DD-PBE0 on HSE06 geometries run on β-Si3N4 in No. 176, interstitial H adjacent to a vacancy on the N sublattice (H_i–V_N), q = -3, S = 1/2, 3-fold coordinated N site with a mean Si–N distance of 1.74 Å, approximate Cs symmetry finished: summed spin population Σρ(H) = 0.01 electrons, summed spin population Σρ(N) = 0.30 electrons, summed spin population Σρ(Si) = 0.68 electrons
LC-ωPBE-D3(BJ)/SMD//B3LYP-D4 run on breaking of the Ti-O bond in a cluster model of TiO2, TiF3-OTi(OH)3, on reaction with HF2⁻ in the aqueous phase, 3 additional explicit water molecules, 1 M etchant, pathway in which the metal first binds the incoming group (remark: this method missed its lab check; the change with temperature is unreliable; the metal has fewer neighbors than in many solids, so may react far more easily than its film; the metal may hold too few waters; ωB97M-V's barriers on metals are below measured ones; forms with a further bridge, which can be much lower, were left out) finished: log10 of the per-bond transition state theory rate in s⁻¹ at 80 °C in 1 M etchant = 6.7
rev-vdW-DF2 run on 5-layer stack of WS2 in AbA CaC BcB CaC AbA stacking, stacking listed bottom to top, anions in uppercase (remark: not checked against measurements) finished: a (fixed at the monolayer value) = 3.170 Å, layer-layer binding energy per vdW interface = 22.54 meV Å⁻², electrostatic potential of the top vacuum region relative to the bottom one = 0.0 mV, OOP 2D polarization (positive when pointing up) = 0.000 pC/m
r²SCAN+rVV10 run on clean silicon (100) surface with p(2×2) dimer buckling, band of the skeletal bend at N bonded to two C and Si (mixed with the motion of the slab's own bonds; the higher in wavenumber of 2 such; one mode per cell) at the reacting site after the step Hf(NEtMe)4 → Hf(NEtMe)3* + NEtMe*, slab model with a cell area of 1.2 nm² (remark: the product may have lower forms; less sure, as it couples to atoms that were held) finished: contribution of the assigned motion to the band = 19 %
PBE0-D3(BJ)//ωB97X-D3(BJ) run on gas-phase dissociative ionization e⁻ + BH2(NEt2) → BH2 + NEt2⁺ (rearranged) + 2 e⁻ (remark: not checked against measurements) finished: Eth (thermochemical, 0 K) = 10.61 eV
harmonic transition-state theory on RPBE//rev-vdW-DF2 run on the reaction Ru(EtCp)2* → Ru(EtCp)* + (EtCp)* on Ru(0001) precovered with 5.0 H per nm², 1.59 nm² cell (remark: the search may have missed a lower arrangement of the layer; a lower path, on which other bonds change too, may exist; the path may rise further; only an estimate, as no saddle converged; may be too fast, as any rise to the separated fragments isn't counted) finished: log10 of the reactive uptake coefficient at 300 °C, excluding site blocking by the layer = -26.6
r²SCAN+rVV10 run on H2O on unpassivated, bare Rh(111), intact molecule, surface coverage 1.01 nm^-2 finished: surface distortion energy = 0.03 eV, adsorbate preparation energy = 0.01 eV, ΔE_int of the deformed adsorbate and slab = -0.68 eV, nonlocal correlation contribution to the adsorption energy (dispersion) = -0.15 eV, adsorption-induced change in zero-point energy = 0.07 eV, highest harmonic wavenumber of the adsorbate = 3760 cm-1
r²SCAN with a full core hole run on amorphous In-Ga-Zn oxide (In:Ga:Zn = 4:1:1), O atom (neighbours In at 2.06 Å (which has 6 O), In at 2.08 Å (6 O), In at 2.11 Å (6 O)), defect-free, quenched sample 3, 1 eV broadening, energy scale calibrated to ZnO's measured peak (remark: such values missed their lab check; a learned potential made the glass) finished: leading-edge position of the O K-edge XAS at σ_abs = 0.25 Mb = 531.25 eV, intensity-weighted mean energy of the O K-edge absorption (528–548 eV) = 538.27 eV, energy position of peak 1 of 2 in the O K-edge X-ray absorption near-edge structure = 532.9 eV, energy position of oxygen K-edge XANES peak 2 of 2 = 539.0 eV
CCSD(T)//ωB97X-D3(BJ) run on gas-phase ion-pair formation e⁻ + Te(SiMe3) → Te⁻ + SiMe3⁺ + e⁻ (remark: not checked against measurements) finished: Eth (thermochemical, 0 K) = 7.23 eV
ωB97X-D3(BJ) run on gaseous W(OH)Cl4 finished: electric dipole magnitude = 1.82 D
r²SCAN+rVV10 run on β-ZrF4(-111), top Zr atom (originally bonded to 6 F) carrying 1 Me2amd (the surface has 1 F fewer; Me2amd = N,N'-dimethylacetamidinate), 1.80 nm² cell finished: Bader charge of the Zr atom = 2.77 e, total net charge on the ligands (Bader) = -0.40 e, outward atomic displacement of Zr = 0.09 Å, shortest bond length between the Zr atom and the surface = 2.04 Å, number of unbroken bonds between the Zr atom and the surface = 5
B2GP-PLYP-D3(BJ)//ωB97X-D3(BJ) run on the gas-phase dissociative ionization e⁻ + IrCp(CO)2 → IrCp(CO) + CO⁺ + 2 e⁻ (remark: not checked against measurements; a ground state's spin is unsure) finished: Eth (thermochemical, 0 K) = 17.26 eV
HSE run on Zn-Ti co-doped wurtzite AlN with 4.17% Zn and 4.17% Ti on the cation sites, unstressed, disorder represented by a single Al44Zn2Ti2N48 quasirandom cell (remark: the same calculation in r2SCAN+rVV10 missed its lab check) finished: kt2 (electromechanical coupling) = 7.2 %
HSE06 on r²SCAN geometries run on melt-quenched amorphous InGaZnO4 (quench rate 3 K/ps), Ga atom (bonded to 5 O at 1.89 to 1.99 Å), quenched, defect-free, sample ID 8 (remark: such values missed their lab check; a learned potential made the glass) finished: nuclear quadrupole coupling constant C_Q of ⁷¹Ga = 4.4 MHz
optB88-vdW//rev-vdW-DF2 run on reaction Al(acac)* → Al* + acac* on Al-terminated RuAl(100), acac: acetylacetonate (remark: the same calculation in rev-vdW-DF2 missed its lab check) finished: barrier height from the adsorbed reactant to the transition state = 1.28 eV
transition-state theory on HSE06-D3(BJ)//r²SCAN+rVV10 run on hydroxylated α-cristobalite SiO2(101) with 4.9 single silanols per nm², etch step H(g) → H (on its neighbour O), with none of the surface's bonds parted (the first reaction of H• near the Si-O back bond of (*O)2(*S)SiF; S in place of one of the site's O neighbours), in-plane supercell area: 1.63 nm2 (remark: this method missed its lab check on barriers; another bond may react more easily; semilocal DFT tends to lower or remove radicals' barriers) finished: log10 of the rate in s⁻¹ at which a free site reacts over the barrier with the gas at 1 Torr, 25 °C = -22.6, log10 of the rate in s⁻¹ at which a free site reacts over the barrier with the gas at 1 Torr, 250 °C = -10.8, log10 of the rate in s⁻¹ at which a free site reacts over the barrier with the gas at 1 Torr, 600 °C = -4.4
ωB97M-V/SMD//B3LYP-D4 with 12 explicit outer waters plus a DLPNO-CCSD(T) correction found without them run on aqueous equilibrium [GeCl2(OH)2(H2O)] + Cl⁻ + H⁺ ⇌ [GeCl3(OH)] + 2 H2O (remark: not checked against measurements, and ωB97M-V/SMD's mean absolute error on binding constants is 1.8 log units; a structure keeps a stray imaginary mode) finished: common logarithm of the reaction equilibrium constant at 25 °C = -4.4
ωB97M-V//ωB97X-D3(BJ) run on the gas-phase dissociative ionization e⁻ + PMe2(OSiMe3) → PMe2⁺ + OSiMe3 + 2 e⁻ (remark: not checked against measurements) finished: Eth (thermochemical, 0 K) = 12.09 eV
PBEsol on HSE06 geometries run on SiO2 on Si(110), mean line of the regular Si atoms inside the amorphous SiO2 in a stack (remark: one small model of the interface; the frozen core made Si's shifts 12% too large in test molecules) finished: standard deviation of the initial-state Si 2p core-level shift across atoms = 0.13 eV
HSE run on bixbyite In2O3 in Ia-3, interstitial Co, in the lowest form on its migration path (remark: a rival form or path lies close; not checked against measurements) finished: trace of the relaxation volume tensor for q = +2, EF at the VBM = 7.7 Å³, V_rel (q = +2, EF = CBM) = 19.6 Å³
CCSD(T)//ωB97X-D3(BJ) run on gas-phase EI fragmentation pathway HNiPr2 + e⁻ → NiPr2 + H⁺ + 2e⁻, parent molecule: diisopropylamine finished: Eth (thermochemical, 0 K) = 17.58 eV
optB88-vdW//rev-vdW-DF2 run on AlI* + * → Al* + I* on Mo(321), with * a surface site (remark: this method puts whole depositions too far uphill) finished: ΔrE for separately adsorbed species = -0.35 eV
r²SCAN+rVV10 run on RuCp2 adsorbed on fluorinated bixbyite Y2O3(111), with 3.1 bridging F per nm², intact molecule, surface coverage 0.52 nm^-2 finished: surface distortion energy = 0.10 eV, adsorbate preparation energy = 0.02 eV, ΔE_int of the deformed adsorbate and slab = -1.29 eV, nonlocal correlation contribution to the adsorption energy (dispersion) = -0.47 eV
HSE run on baddeleyite-type HfO2, Y replacing Hf (Y_Hf), net magnetization 2 μB (q = +1), 1 μB (q = 0) (remark: the same atoms are lower as another defect; the host itself traps this carrier about as well) finished: charge-state transition level (+/0) referenced to the VBM = 0.28 eV, donor ionization energy (+/0) = 5.44 eV
r²SCAN+rVV10 run on isolated slab with 2 metal-atom layers built from bulk non-polar Pbcn ZrO2 in the (111) orientation, indices defined for lattice constants 5.0, 5.6, 5.2 Å, nothing adsorbed (remark: not checked against measurements; the Pbcn crystal isn't quite a minimum; it may have no barrier to the lower form; only metastable; the k-mesh can miss a band edge) finished: ionisation energy (mean of both faces) = 7.10 eV, mean of the top- and bottom-surface EAs = 2.66 eV, calculated bandgap energy (counting any surface states) = 4.44 eV
a collision-limit estimate on r²SCAN-D4//PBE0-D3(BJ) with Lindemann falloff run on gas-phase reaction Al(C2H5)3 → Al(C2H5)2 + C2H5 (remark: not checked against measurements) finished: log10(k_max / s⁻¹) at 300 °C in 100 Pa N2, with k_max an upper bound on the rate constant = -6.6
rev-vdW-DF2 on r²SCAN+rVV10 geometries run on one K atom on free-standing graphene with a single C vacancy (remark: the same calculation in r2SCAN+rVV10 missed its lab check) finished: binding energy at the most stable site, relative to the free atom (positive = bound) = 2.36 eV, energy of the transition state for crossing the sheet, with the free atom as zero = 6.24 eV, energy relative to an adatom on the pristine sheet at its deepest site = -1.11 eV, ETS for penetration vs. adatom on the pristine sheet = 7.48 eV
r²SCAN run on indium zinc oxide (amorphous, 1 In per 1 Zn), In atom (bonded to 5 O; 2.63 Å from the defect) at interstitial H (charge +1; as a hydroxyl; nearest metals In at 2.3 Å, Zn at 2.5 Å, In at 2.6 Å, In at 2.6 Å and In at 2.9 Å) (remark: such values missed their lab check, which had only other elements; a learned potential made the glass) finished: ¹¹⁵In quadrupole coupling C_Q (eQV_zz/h) = 255 MHz, electric field gradient asymmetry parameter = 0.87
rev-vdW-DF2 run on SiH3Cl adsorbed on Si-terminated PtSi(011) (axes b < a < c) (remark: this method missed its lab check) finished: surface binding energy of the adsorbate, Eb (negative if bound) = -0.32 eV, energy of formation from SiH4(g), HCl(g) and H2(g) = -1.07 eV
a collision-limit estimate on PBE0-D3(BJ) run on gas-phase reaction AlCl2(NH2) → AlCl2 + NH2 (remark: not checked against measurements) finished: log10(k∞,max/s⁻¹) at 200 °C = -28.9, log10(k∞,max/s⁻¹) at 300 °C = -20.7, log10(k∞,max/s⁻¹) at 400 °C = -14.9
r²SCAN run on wurtzite ZnO with Li on 16.7% of the cation sites and B on 16.7% of the cation sites, stress-free, one quasi-random Zn32Li8B8O48 cell (remark: the same calculation in r2SCAN+rVV10 missed its lab check) finished: electronic dielectric constant in the basal plane = 3.60, high-frequency dielectric constant parallel to the c axis = 3.70
r²SCAN ΔSCF on r²SCAN+rVV10 geometries run on clean InP(110) surface, F atom (bonded to P of the surface) of reacted F2 (split into F (on P) and F (on In)), coverage = 0.68/nm2 (remark: not checked against measurements; other products may be lower) finished: F 1s binding energy shift relative to F bonded to F in gas-phase F2 = -5.93 eV, F 1s core-level shift in the initial-state approximation (referenced to F bonded to F in gas-phase F2) = -2.30 eV, final-state term of the F 1s CLS (ref. F bound to F in gas-phase F2) = -3.63 eV